monoclinic Hf<sub>4</sub>Pt<sub>3</sub>Ag in Pm / SevenNet-0 (machine-learned potential) (remark: without LO-TO splitting) / top optical phonon: 154 cm⁻¹
C7H6BrN3O4S2 in P1 / HSE06+D3(BJ) / computed band gap: 4.47 eV
tetragonal VSi<sub>2</sub> in I4/mmm / r2SCAN+D3(BJ) / density of states within about 0.2 eV of the Fermi level: 0.371 states/eV per atom / mean Fermi velocity: 5.463 10⁵ m/s
trigonal ordered Hg<sub>0.375</sub>Mg<sub>0.625</sub>S<sub>0.875</sub>Se<sub>0.125</sub> in P3m1 / PET-MAD-S 1.6 (machine-learned potential) / bulk modulus: 55 GPa
monoclinic Ni<sub>3</sub>Co<sub>4</sub>Ag in Cm / PET-OMat-S (machine-learned potential) / bulk modulus: 172 GPa
monoclinic KLi<sub>2</sub>Ag<sub>3</sub>O<sub>6</sub> in C2/m / MACE-MPA-0 (machine-learned potential) / lowest optical phonon at the zone centre (negative if imaginary): -44.99 cm⁻¹
cubic PbIn<sub>2</sub>O<sub>4</sub> in Fd-3m / LDA (VWN) / computed smallest direct gap: 2.228 eV
ZnHg3Te4 in Amm2 / GGA-PBEsol / volume: 32.7 Å³ per atom
ZrRuFePb in F-43m / vdW-DF-C09 / bulk modulus: 190 GPa
tetragonal Sr<sub>4</sub>Bi<sub>2</sub>S in I4/mmm / r²SCAN (remark: doubtful) / mean electronic relative permittivity: 8.905 / long-wavelength refractive index (mean over directions): 2.984
monoclinic BiGa<sub>2</sub>AlN<sub>4</sub> in C2 / HSE / computed band gap: 1.05 eV
monoclinic CaWSe<sub>4</sub> in P2/c / PET-MAD-S 1.6 (machine-learned potential) / shear modulus (Hill average): 20.28 GPa / Young's modulus (Hill average): 53.17 GPa / Poisson's ratio (Hill average): 0.311 / longitudinal speed of sound in a polycrystal: 3.532 km/s / transverse speed of sound in a polycrystal: 1.850 km/s / elastic Debye temperature: 210.1 K
trigonal NbIrCuAl<sub>5</sub> in P3m1 / GGA-PBEsol / volume: 15.5 Å³ per atom
In2Ga5P7 in R3m / HLE16 / mean electron mass: 0.14 electron masses
pyrochlore-type In<sub>2</sub>Si<sub>2</sub>O<sub>7</sub>, under 15 GPa / mBJ / computed smallest direct gap: 5.020 eV
orthorhombic Cu<sub>2</sub>Au<sub>6</sub>In in Immm / GGA-PBEsol / volume: 16.3 Å³ per atom
AsTeCl, freestanding sheet / r²SCAN (remark: doubtful) / ionization potential: 5.55 eV
monoclinic GaAl<sub>4</sub>BP<sub>6</sub> in Cm / r²SCAN / energy of formation: -0.54 eV per atom
cubic RaCaScBiO<sub>6</sub> in F-43m / RS-DDH / computed band gap: 4.06 eV
Cu2CdSiS2Se2 in C2, +2.25% shear strain between [100] and [010] / HSE / computed band gap: 1.88 eV
tetragonal Rh<sub>4</sub>CuZnGa<sub>2</sub> in I4mm / PET-MAD-S 1.6 (machine-learned potential) / energy of formation: -0.54 eV per atom
tetragonal Ti<sub>8</sub>Co<sub>7</sub>Ir in I4/mmm / r²SCAN / density of states within about 0.4 eV of the Fermi level: 0.653 states/eV per atom / spin polarisation near the Fermi level: 65.31 % / largest spin moment on one atom: 1.492 μB
orthorhombic ordered Cu<sub>3</sub>Si<sub>0.5</sub>Ge<sub>0.5</sub> in Pmm2, -2% strain applied along the [100] axis / GGA-PBEsol / volume: 11.9 Å³ per atom
Sn4Ge4SeSTe6 in P-1 / r²SCAN / energy of formation: -0.15 eV per atom
HfSnS3Se in Cm, -2.4% uniaxial strain along [010] / rev-vdW-DF2 / density of states within about 0.2 eV of the Fermi level: 0.155 states/eV per atom / energy relative to the unstrained cell: 4.118 meV/atom / uniaxial stress, positive in tension: -2.487 GPa
NiAgSn6 in R-3 / GGA-PBEsol / lowest optical phonon at the zone centre (negative if imaginary): 32.60 cm⁻¹
IrRhPt4Al8 in P2/m / GGA-PBEsol / energy of formation: -1.00 eV per atom
trigonal Mg<sub>6</sub>SeS<sub>2</sub>Te<sub>3</sub> in P31m / GGA-PBEsol / volume: 28.2 Å³ per atom
tetragonal ordered AlZrTe<sub>0.5</sub>Se<sub>0.5</sub> in P4mm, (110) biaxial strain, ε<sub>∥</sub> = +2%, ε<sub>⊥</sub> = 0 / r²SCAN / mean distance to the nearest neighbour: 2.737 Å / shortest distance from Se to its first shell of neighbours: 2.611 Å / longest distance from Se to its first shell of neighbours: 3.289 Å
trigonal Ga<sub>3</sub>Sb<sub>4</sub>BN<sub>8</sub> in P3m1 / GGA-PBEsol / density of states within about 0.4 eV of the Fermi level: 0.253 states/eV per atom
TaNbC2 in P-6m2 / PET-OMAD-S (machine-learned potential) / shear modulus (Hill average): 160.1 GPa / Young's modulus (Hill average): 407.9 GPa / elastic constant C11: 546.5 GPa / elastic constant C12: 183.6 GPa / elastic constant C13: 162.6 GPa / elastic constant C33: 594.1 GPa
orthorhombic Y<sub>2</sub>ReRu<sub>2</sub> in Immm / MACE-MPA-0 (machine-learned potential) / volume: 20.7 Å³ per atom